First-principles data

InSnSe3 [P-1, #2], (001) facet, 7.2 Å thick film by hybrid DFT (HSE06) (remark: doubtful: it includes the strain energy of another functional's geometry) → γ_surf 0.12 J/m²
VWGeSi3 [Amm2, #38], (010) facet, 6.8 Å thick film by DFT (r2SCAN) (remark: doubtful: it includes the strain energy of another functional's geometry) → γ_surf 2.04 J/m²
B2 ScAg, (110) facet, 12.0 Å thick film by DFT-LDA (remark: doubtful: it includes the strain energy of another functional's geometry) → γ_surf 1.50 J/m²
MnFe2Ge [F-43m, #216], (110) facet, 4.0 Å thick film by DFT-LDA (remark: doubtful: it includes the strain energy of another functional's geometry) → γ_surf 2.54 J/m²
Y2CN2O2 [P-3m1], (11-20) surface, 7.4 Å film by optB86b-vdW (remark: doubtful: it includes the strain energy of another functional's geometry) → γ_surf 1.19 J/m²
CuAlSe2 [P42/m, #84], (101) facet, 8.3 Å thick film by hybrid DFT (HSE06) → γ_surf 0.35 J/m²
AuAg8 [I4/mmm], (100) surface, 4.3 Å film by DFT (r2SCAN) → γ_surf 1.07 J/m²
NbRu3Ge2 [P4/mmm, #123], (101) facet, 11.4 Å thick film by PET-OMAD-S (machine-learned potential) → γ_surf 2.08 J/m²
Ni2AgCuIn8 [P422, #89], (110) facet, 4.6 Å thick film by BEEF-vdW (remark: doubtful: it includes the strain energy of another functional's geometry) → γ_surf 0.60 J/m²
Sc2PtSn [P4/mmm, #123], (110) facet, 4.6 Å thick film by optPBE-vdW (remark: doubtful: it includes the strain energy of another functional's geometry) → γ_surf 1.02 J/m²
Sr6Pt2Pd [P-31m, #162], (11-20) facet, 11.0 Å thick film by DFT-LDA (remark: doubtful: it includes the strain energy of another functional's geometry) → γ_surf 0.84 J/m²
VCr2Mn [F-43m, #216], (110) facet, 6.0 Å thick film by r2SCAN+rVV10 (remark: doubtful: the run may have ended in a false, metastable or unconverged electronic or spin state) → γ_surf 3.56 J/m²
Mg4La2AuAg [Amm2, #38], (110) facet, 8.0 Å thick film by WC (remark: doubtful: it includes the strain energy of another functional's geometry) → γ_surf 1.31 J/m²
Tm2Pd2In [P4/mbm, #127], (100) facet, 3.8 Å thick film by PET-OMat-S (machine-learned potential) → γ_surf 1.19 J/m²
MnFe3 [P63/mmc, #194], (0001) facet, 9.7 Å thick film by MEAM (force field) → γ_surf 1.90 J/m²
BaCu2Ga5 [Immm, #71], (010) facet, 17.7 Å thick film by DFT (r2SCAN) → γ_surf 0.92 J/m²
Ni6SnTe2 [I4mm, #107], (100) facet, 5.6 Å thick film by DFT (PBEsol) → γ_surf 1.34 J/m²
Fe5Pt4Pd [P2/m, #10], (110) facet, 9.2 Å thick film by PET-OMat-S (machine-learned potential) → γ_surf 2.17 J/m²
Tl2HgBr4 [C2/m, #12], (001) facet, 22.2 Å thick film by DFT (PBEsol) → γ_surf 0.06 J/m²
NaLi2AgI4 [I-42m, #121], (100) facet, 16.5 Å thick film by SG4 (remark: doubtful: it includes the strain energy of another functional's geometry) → γ_surf 0.26 J/m²
Lu2S2Te [Immm], (010) surface, 7.8 Å film by DFT (PBEsol) → γ_surf 0.47 J/m²
YGa3Al2 [P-3m1, #164], (11-20) facet, 11.3 Å thick film by MACE-MPA-0 (machine-learned potential) → γ_surf 0.76 J/m²
AgInHfS3 [Cmcm], (010) surface, 15.0 Å film by PET-OMat-S (machine-learned potential) → γ_surf 0.18 J/m²
CdZn2S3 [R3m, #160], (11-20) facet, 7.8 Å thick film by BLYP (remark: doubtful: it includes the strain energy of another functional's geometry) → γ_surf 0.32 J/m²
MgYAl [P63/mmc, #194], (10-10) facet, 17.4 Å thick film by SOGGA → γ_surf 1.61 J/m²
In4GaP2As3 [C2, #5], (100) facet, 18.7 Å thick film by r2SCAN+D3(BJ)-ATM → γ_surf 1.05 J/m²
Ca2PbBr6 [P-31m, #162], (10-11) facet, 9.0 Å thick film by hybrid DFT (HSE06) → γ_surf 0.15 J/m²
WMo2Al8 [C2/m], (100) surface, 9.0 Å film by hybrid DFT (HSE06) (remark: doubtful: it includes the strain energy of another functional's geometry) → γ_surf 2.54 J/m²
SrSeO3 [P21/m, #11], (001) facet, 18.7 Å thick film by DFT (PBEsol) → γ_surf 0.29 J/m²
TaGe2 [P6222], (11-20) surface, 6.6 Å film by DFT (PBEsol) → γ_surf 1.75 J/m²
ScTiCo2 [Fm-3m], (110) surface, 8.5 Å film by DFT (PBEsol) → γ_surf 1.79 J/m²
BaTa2O6 [C2/m, #12], (110) facet, 14.3 Å thick film by hybrid DFT (HSE06) → γ_surf 0.64 J/m²